First-principles data

[LDA] Na2SeS (P63mc): bulk modulus = 31 GPa
[PBEsol] cubic Li3 S4 Ta1 (P4̄3m): bulk modulus = 12 GPa
[MACE-MPA-0 (machine-learned potential)] Pb2Sb2O4BrCl (Amm2): bulk modulus = 50 GPa
[PBEsol] monoclinic Cd1 Cu2 Se1 Sn1 Te3 (Cm): bulk modulus = 54 GPa
[PBEsol] tetragonal Au1 Cu1 V2 (P4/mmm): bulk modulus = 199 GPa
[PET-OMAD-S (machine-learned potential)] trigonal La1 Rb1 Se2 (P3̄m1): bulk modulus = 30 GPa
[PBEsol] triclinic Ag2 Al1 Ga1 S3 Te1 (P1): bulk modulus = 61 GPa
[PBEsol] tetragonal Au1 Ba1 Ga1 Zn2 (I4mm): bulk modulus = 63 GPa
[PBEsol] rhombohedral Nb3 Ti2 (R3̄m): bulk modulus = 154 GPa
[SevenNet-l3i5 (machine-learned potential)] cubic Ba1 O8 Sr1 Y4 (F4̄3m): bulk modulus = 105 GPa
[PBEsol] orthorhombic Al2 Cu1 Pt1 (Cmmm) (remark: doubtful: it relaxed to a cell whose proportions differ from the given one's by over 8%): bulk modulus = 167 GPa
[PBEsol] hexagonal Cs1 Te2 Y1 (P6₃/mmc): bulk modulus = 29 GPa
[LDA] Hg3ZnS2Te2 (Amm2): bulk modulus = 56 GPa
[HISS] monoclinic Al2 Li2 S3 Se1 (C2): bulk modulus = 49 GPa
[LDA] cubic Hf1 N1 Zr3 (Pm3̄m): bulk modulus = 156 GPa
[MACE-MPA-0 (machine-learned potential)] hexagonal Cu1 In1 Y1 (P6₃/mmc): bulk modulus = 59 GPa